Computed values

Crystal  Symmetry  Case  Theory  Remark  Result
dicalcium cuprate (Ca2CuO3)  Immm  -  r2SCAN  -  N(E) within ~0.2 eV of EF 0.115 states/eV per atom
PdAuSnSb  -  thin film exposing the (11-20) face, about 8 Å thick, with Si for the outermost Sn  HSE06  -  calculated band gap 0.00 eV
PdCuZnAl  F-43m  (110) surface, 10.6 Å film  r2SCAN  -  E_vac − EF 4.82 eV
ordered SnS1.5Se0.5  -  substitutional bismuth on the selenium site (Bi(Se)) in a sheet, 1 in 6  HSE06  -  calculated maximum bandgap in the neighbourhood of the Fermi energy 0.770 eV; calculated E_LUMO − E_HOMO 0.770 eV; total spin moment per cell 1 μB; largest single-site spin moment (m_max) 0.289 μB
Ca2Ir3Si  R-3m  neutral vacancy on the silicon sublattice (V(Si)), 24-atom cell  HSE06  -  N(E) within ~0.4 eV of EF 0.421 states/eV per atom
Au2Cu13  P-1  (010) surface, 10.8 Å film  AM05  doubtful: it includes the strain energy of another functional's geometry  surface energy per unit area 1.99 J/m²
MgBe2Se3  Cc  (010) surface, 5.8 Å film  HSEsol  -  CBM depth below vacuum 3.01 eV
MgHg2S3  Cmc21  -  PET-MAD-S 1.6 (machine-learned potential)  -  θD from the mean sound velocity 190.7 K
InAl2As2Sb  I-4m2  (100) surface, 6.3 Å film  r2SCAN  -  CBM depth below vacuum 4.75 eV
Ga4SiO8  C2/m  (110) surface, 8.5 Å film  r2SCAN  -  surface energy per unit area 1.34 J/m²
Fe3Ge2  R-3m  -  MACE-MPA-0 (machine-learned potential)  -  atomic volume 13.6 Å³ per atom
SrBiO3  R-3  (11-20) surface, 12.2 Å film  r2SCAN  -  CBM depth below vacuum 3.83 eV
RhPt5  Cmmm  (100) surface, 9.7 Å film  HSE06  doubtful: it includes the strain energy of another functional's geometry  surface energy per unit area 2.11 J/m²
CaAl2SiO6  Cc  Ge substituting for Al (4-fold site), 1 in 8  HSE06  -  substitution energy 5.63 eV
ordered Cs0.5Rb0.5InO  Cm  (010) surface, 7.1 Å film  r2SCAN+D3(BJ)-ATM  doubtful: the cells may differ in a second way, such as a distortion that only some of them made, so their differences needn't come from the stated change  surface energy per unit area 0.32 J/m²
ordered Mg0.25Cd0.25Zn0.5Se  P3m1  substitutional bismuth on the zinc site (Bi(Zn)) (site 1 of 2), 1 in 8  r2SCAN  doubtful: the moment doesn't fit the electron count, so bands are partly filled on this k-mesh  total spin moment per cell 0.889 μB; largest single-site spin moment (m_max) 0.292 μB
RhSn  P6_3/mmc  (11-20) surface, 7.8 Å film  HSE06  -  E_vac − EF 4.39 eV
CuCoGaO4  Imma  substitutional rhodium on the cobalt site (Rh(Co)), 1 in 4  PBEsol  not the ground state  N(E) within ~0.4 eV of EF 0.602 states/eV per atom; spin polarization near EF -19.61 %; total spin moment per cell 11.76 μB; largest single-site spin moment (m_max) 2.576 μB
PdTe4  P-1  neutral hydrogen interstitial (H(i)), 30-atom cell  LDA  -  N(E) within ~0.4 eV of EF 0.527 states/eV per atom
In3Se2  R-3m  (10-11) surface, 7.0 Å film  HSE06  -  N(E) within ~0.2 eV of EF 0.408 states/eV per atom
ordered LiBa0.5Sr0.5Sb  P-3m1  (11-20) surface, 9.7 Å film  r2SCAN+D3(BJ)-ATM  -  CBM depth below vacuum 2.08 eV
GdCu2Ge2  I4/mmm  (100) surface, 8.1 Å film  HSE03  doubtful: it includes the strain energy of another functional's geometry  surface energy per unit area 1.51 J/m²
InGa3Al2N6  C222  neutral H interstitial, 24-atom cell, from the pure elements  SevenNet-0 (machine-learned potential)  -  defect formation energy 1.45 eV
Ta2NbV2N5  P3m1  substitutional tungsten on the vanadium site (W(V)) (site 1 of 2), 1 in 8  TM  -  N(E) within ~0.4 eV of EF 0.116 states/eV per atom